DFT results

Task: estimate the DFT-PBE result for a neutral zinc-site vacancy (site 3 of 5) in CdZn₅O₆ (No. 156) (36-atom cell) (remark: doubtful: the moment doesn't fit the electron count, so bands are partly filled on this k-mesh).
Answer: net spin moment of the cell 1.75 μB and largest spin moment on one atom 0.330 μB

Task: estimate the PBE+D3(BJ) result for a neutral tellurium-on-zinc antisite (site 3 of 3) in HgZnTe₂ (No. 156) (36-atom cell).
Answer: net spin moment of the cell 0.000 μB and largest spin moment on one atom 0.000 μB

Q: What does DFT-PBE give for oxygen-site arsenic in LiInO₂ (No. 166) (1 in 14)?
A: The net spin moment of the cell is 1 μB and the largest spin moment on one atom is 0.428 μB.

Task: estimate the DFT-PBEsol result for cesium-site strontium (10-fold site) in Cs₂P₃ (No. 69) (25% Sr) (remark: doubtful: the moment doesn't fit the electron count, so bands are partly filled on this k-mesh).
Answer: net spin moment of the cell 0.765 μB and largest spin moment on one atom 0.056 μB

Q: What does DFT-PBE give for tantalum-site tungsten in ScTaO₄ (No. 65) (under -3% of biaxial strain in the (100) plane ({110} on the underlying tetragonal axes), 1 in 4) (remark: doubtful)?
A: The net spin moment of the cell is 1 μB and the largest spin moment on one atom is 0.320 μB.

Task: estimate the PBE+D3(BJ) result for a neutral As vacancy (site 4 of 5) in Ga4AlAs5 (R3m) (40-atom cell) (remark: doubtful).
Answer: net spin moment of the cell 0.902 μB

Task: estimate the DFT (LDA) result for nickel-site copper in ZrNiSn half-Heusler (12.5% Cu) (remark: doubtful).
Answer: net spin moment of the cell 0.008 μB and largest spin moment on one atom 0.001 μB

Task: estimate the DFT-PBE result for a neutral arsenic-site vacancy (site 1 of 5) in In₃Al₂As₅ (No. 8) (30-atom cell) (remark: doubtful).
Answer: net spin moment of the cell 0.009 μB and largest spin moment on one atom 0.001 μB

Q: What does DFT-PBE give for chlorine-site sulfur (site 2 of 2) in K₅Cl₃Br₂ (No. 12) (16.7% S)?
A: The net spin moment of the cell is 1 μB.

Q: What does DFT-PBE give for a neutral fluorine interstitial in Bi₂FeAlO₆ (No. 146) (30-atom cell)?
A: The net spin moment of the cell is 14 μB and the largest spin moment on one atom is 3.951 μB.

Task: estimate the optB88-vdW result for lutetium-site strontium in LuF₃ (No. 164) (1 in 9) (remark: doubtful: a missing or small moment may come from starting with too little spin, or none).
Answer: net spin moment of the cell 0.000 μB and largest spin moment on one atom 0.000 μB

Task: estimate the DFT-PBE result for carbon-site nitrogen (next to 1 Si) in HfSiC₂ (No. 156) (1 in 16).
Answer: net spin moment of the cell 0.999 μB and largest spin moment on one atom 0.091 μB